{"compound": "Mo5Ag4O17", "space_group": "P-1", "method": "r2SCAN", "formation energy [eV/atom]": -1.67}